[PBE] SnSi5C6 (P3m1): calculated band gap = 0.93 eV
[MACE-MPA-0+D3(BJ) (machine-learned potential)] CsSnI2Br (P4/mmm), +2.4% (001) biaxial strain, out-of-plane dimension fixed (remark: without LO-TO splitting): highest zone-center phonon frequency = 49 cm⁻¹
[rSCAN] lambda-WFe2: net magnetic moment = 1.53 μB per atom
[rev-vdW-DF2] GaTe (P6_3/mmc): density = 5.318 g/cm³, mean distance to the nearest neighbour = 2.852 Å, lattice constant a = 4.940 Å, lattice constant c = 5.831 Å, shortest distance from Ga to another atom = 2.852 Å [measured: GaTe (monoclinic, C2/m): density = 5.44 g/cm³]
[PBE] CuPt-ordered InP0.5As0.5, -1% uniaxial deformation along [0001]: lattice constant a = 4.293 Å, lattice constant c = 20.81 Å, density = 5.033 g/cm³, mean distance to the nearest neighbour = 2.595 Å, shortest distance from P to its first shell of neighbours = 2.568 Å, longest distance from P to its first shell of neighbours = 2.604 Å
[PET-MAD-S 1.6 (machine-learned potential)] MgZn2O3 (I-4m2): volume = 11.8 Å³ per atom
[PBEsol] TiSeN2S (I-4m2), at the lattice parameters of HfSeN2S: density of states within about 0.2 eV of the Fermi level = 0.705 states/eV per atom
[SevenNet-l3i5 (machine-learned potential)] Ba2SrNb3O9 (P4/mmm): volume = 14.1 Å³ per atom